We ran ωB97M-V//ωB97X-D3(BJ) on the gas-phase dissociation B(allyl)Me2 → B(allyl)Me + CH3 (remark: not checked against measurements) and found that its energy required to break the bond at T = 0 K is 3.65 eV.

We ran CCSD(T)//ωB97X-D3(BJ) on the MoOBr2 + O channel of gas-phase MoO2Br2 dissociation (remark: not checked against measurements; some of this molecule's thresholds have a large triples correction) and found that its energy required to break the bond at T = 0 K is 6.15 eV.

When the gas-phase dissociation Ga(OMe) → Ga + OCH3 is calculated with CCSD(T)//ωB97X-D3(BJ) (remark: not checked against measurements), the energy required to break the bond at T = 0 K is 4.15 eV.

We ran PBE0-D3(BJ)//ωB97X-D3(BJ) on the gas-phase dissociation Cu(OEt) → Cu + OEt (remark: not checked against measurements; a structure keeps a stray imaginary mode) and found that its energy required to break the bond at T = 0 K is 2.26 eV.

We ran PBE0-D3(BJ)//ωB97X-D3(BJ) on Ru(C2H4) → Ru + C2H4 (gas phase) (remark: not checked against measurements; an atom's spin-orbit lowering may be too small) and found that its energy required to break the bond at T = 0 K is 1.55 eV.

When the SF5 + F channel of gas-phase SF6 dissociation is calculated with B2GP-PLYP-D3(BJ)//ωB97X-D3(BJ) (remark: not checked against measurements), the energy required to break the bond at T = 0 K is 4.24 eV.

When the CF3CFCl + F channel of gas-phase C2F5Cl dissociation (parent molecule: chloropentafluoroethane) is calculated with B2GP-PLYP-D3(BJ)//ωB97X-D3(BJ) (remark: not checked against measurements), the energy required to break the bond at T = 0 K is 4.85 eV.

When the gas-phase dissociation InMe(NMe2) → InMe + NMe2 is calculated with CCSD(T)//ωB97X-D3(BJ) (remark: not checked against measurements), the energy required to break the bond at T = 0 K is 1.08 eV.

We ran ωB97M-V//ωB97X-D3(BJ) on the BrF2 + F channel of gas-phase BrF3 dissociation (remark: not checked against measurements) and found that its energy required to break the bond at T = 0 K is 2.33 eV.

When HfF2(OH)(g) dissociating to HfF2(g) and OH(g) is calculated with CCSD(T)//ωB97X-D3(BJ) (remark: not checked against measurements; the spin-orbit correction may lower a closed shell slightly too much), the energy required to break the bond at T = 0 K is 5.41 eV.

When homolytic cleavage of the Li–I bond in gaseous LiI is calculated with PBE0-D3(BJ)//ωB97X-D3(BJ) (remark: not checked against measurements), the energy required to break the bond at T = 0 K is 3.40 eV.

When the Si(SiH3) + H channel of gas-phase SiH3SiH dissociation is calculated with r2SCAN-D4//ωB97X-D3(BJ) (remark: not checked against measurements), the energy required to break the bond at T = 0 K is 3.07 eV.

We ran CCSD(T)//ωB97X-D3(BJ) on the gas-phase dissociation GaHMe → GaH + CH3 (remark: not checked against measurements) and found that its energy required to break the bond at T = 0 K is 1.42 eV.

We ran B2GP-PLYP-D3(BJ)//ωB97X-D3(BJ) on InH(OH)2(g) dissociating to InH(OH)(g) and OH(g) (remark: not checked against measurements) and found that its energy required to break the bond at T = 0 K is 3.73 eV.

When the gas-phase dissociation Ge(OEt)3 → Ge(OEt)2 + OEt is calculated with r2SCAN-D4//ωB97X-D3(BJ) (remark: not checked against measurements; a structure keeps a stray imaginary mode), the energy required to break the bond at T = 0 K is 1.48 eV.

When the gas-phase dissociation Ti(MeCp)F3 → TiF3 + MeCp is calculated with PBE0-D3(BJ)//ωB97X-D3(BJ) (remark: not checked against measurements), the energy required to break the bond at T = 0 K is 3.06 eV.

When the RuO3F + F channel of gas-phase RuO3F2 dissociation is calculated with ωB97M-V//ωB97X-D3(BJ) (remark: not checked against measurements; spin-contaminated), the energy required to break the bond at T = 0 K is 1.64 eV.

When InF2(OH)(g) dissociating to InF2(g) and OH(g) is calculated with r2SCAN-D4//ωB97X-D3(BJ) (remark: not checked against measurements), the energy required to break the bond at T = 0 K is 3.24 eV.

We ran B2GP-PLYP-D3(BJ)//ωB97X-D3(BJ) on the gas-phase dissociation Ge(dmamp) → Ge + dmamp (dmamp: 1-dimethylamino-2-methyl-2-propoxo) (remark: not checked against measurements; an atom's spin-orbit lowering may be too small) and found that its energy required to break the bond at T = 0 K is 4.50 eV.

When the gas-phase dissociation GaMe(tBu) → GaMe + tBu is calculated with PBE0-D3(BJ)//ωB97X-D3(BJ) (remark: not checked against measurements), the energy required to break the bond at T = 0 K is 0.93 eV.

We ran PBE0-D3(BJ)//ωB97X-D3(BJ) on the gas-phase dissociation SbCl4 → SbCl3 + Cl (remark: not checked against measurements) and found that its energy required to break the bond at T = 0 K is 1.02 eV.

We ran PBE0-D3(BJ)//ωB97X-D3(BJ) on SiH2(NCO)(g) dissociating to SiH2(g) and NCO(g) (remark: not checked against measurements) and found that its energy required to break the bond at T = 0 K is 4.18 eV.

When the gas-phase dissociation RuMeCl → RuMe + Cl is calculated with PBE0-D3(BJ)//ωB97X-D3(BJ) (remark: not checked against measurements; a ground state's spin is unsure), the energy required to break the bond at T = 0 K is 3.70 eV.

When the gas-phase dissociation W(CO)5(NCMe) → W(CO)4(NCMe) + CO (NCMe: acetonitrile) is calculated with B2GP-PLYP-D3(BJ)//ωB97X-D3(BJ) (remark: not checked against measurements), the energy required to break the bond at T = 0 K is 1.91 eV.

When CF3CHO(g) dissociating to CF3(g) and HCO(g) (parent molecule: trifluoroacetaldehyde) is calculated with r2SCAN-D4//ωB97X-D3(BJ) (remark: not checked against measurements), the energy required to break the bond at T = 0 K is 3.23 eV.

We ran r2SCAN-D4//ωB97X-D3(BJ) on the gas-phase dissociation ZnEt(OEt) → ZnEt + OEt (remark: not checked against measurements; a structure keeps a stray imaginary mode) and found that its energy required to break the bond at T = 0 K is 3.47 eV.

When the gas-phase dissociation In(EtCp)Me → InMe + EtCp is calculated with ωB97M-V//ωB97X-D3(BJ) (remark: not checked against measurements), the energy required to break the bond at T = 0 K is 1.09 eV.

We ran r2SCAN-D4//ωB97X-D3(BJ) on the gas-phase dissociation GaBr3(CO) → GaBr3 + CO (remark: not checked against measurements) and found that its energy required to break the bond at T = 0 K is 0.31 eV.

When the gas-phase dissociation AlH3(OMe2) → AlH3 + Me2O is calculated with PBE0-D3(BJ)//ωB97X-D3(BJ) (remark: not checked against measurements), the energy required to break the bond at T = 0 K is 0.95 eV.

We ran r2SCAN-D4//ωB97X-D3(BJ) on the gas-phase dissociation SnH2(py) → SnH(py) + H (py: pyridine) (remark: not checked against measurements) and found that its energy required to break the bond at T = 0 K is 2.56 eV.

When the gas-phase dissociation Si(NMe2)2 → Si(NMe2) + NMe2 is calculated with CCSD(T)//ωB97X-D3(BJ) (remark: not checked against measurements), the energy required to break the bond at T = 0 K is 3.59 eV.

When the gas-phase dissociation ZrEtCl3 → ZrCl3 + C2H5 is calculated with r2SCAN-D4//ωB97X-D3(BJ) (remark: not checked against measurements), the energy required to break the bond at T = 0 K is 2.64 eV.